First-principles data

DFT-HSE06 predicts that the C20H12Cd3N14S6(11-1) surface [#2] (top layer S, then S and HS, from the bulk band edges) has an electron affinity of 3.59 eV. DFT-HSE06 predicts that the CaGa2O4(110) surface [#33] (top layer half a layer of O, then 2 O and Ga, from the bulk band edges) has an electron affinity of 2.91 eV. DFT-HSE06 gives the Sr3Se2S(10-10) surface [#164] (top layer Sr (out of SrSe), then Se (out of SrSe) and SrS, from the bulk band edges) an electron affinity of 0.07 eV. DFT-r2SCAN gives the VFe4AlSi2(10-11) surface [#166] (top layer Al, then Fe, from the bulk band edges) an electron affinity of 3.23 eV. DFT-HSE06 gives the (20-1) surface of Al4GeO8 [C2/m] (ending in O over Al, from the bulk band edges) an electron affinity of 4.30 eV. DFT-HSE06 gives the In6MoO12(10-11) surface [#148] (top layer InO2, then In, from the bulk band edges) an electron affinity of 4.21 eV. DFT-HSE06 predicts that the (010) surface of As4Se2S3 [C2/c] (ending in S over Se2S2, from the bulk band edges) has an electron affinity of 4.00 eV. DFT-r2SCAN gives the Y3AlO6(010) surface [#36] (top layer 2 O, then O, from the bulk band edges) an electron affinity of 2.09 eV. DFT-HSE06 predicts that the Sr4NiO6(01-12) surface [#167] (top layer half a layer of Sr, then O, from the bulk band edges) has an electron affinity of 0.13 eV. r2SCAN+U predicts that the (01-12) surface of Ba3CoNb2O9 [P-3m1] (ending in half a plane of O over BaNbO, from the bulk band edges) has an electron affinity of 2.59 eV. DFT-HSE06 predicts that the Cd3Tl2Sb3(100) surface [#12] (top layer TlSb, then Tl, from the bulk band edges) has an electron affinity of 3.68 eV. DFT-HSE06 gives the Ba2PtO3(110) surface [#71] (top layer Ba2PtO2, then O, from the bulk band edges) an electron affinity of 1.87 eV. DFT-HSE06 gives the Mg3Hg2Se5(1110) surface [#119] (top layer Mg3Hg2Se5, then Mg3Hg2Se5, from the bulk band edges) an electron affinity of 4.62 eV. DFT-HSE06 predicts that the SnGeTe2(0001) surface [#166] (top layer half a layer of Sn, then Te, from the bulk band edges) has an electron affinity of 3.61 eV. DFT-r2SCAN gives the PuOF(101) surface [#129] (top layer OF, then Pu, from the bulk band edges) an electron affinity of 2.38 eV. r2SCAN+U predicts that the GaCrTeO6(110) surface [#102] (top layer 3 O, then Ga2Cr2Te2O6, from the bulk band edges) has an electron affinity of 5.14 eV.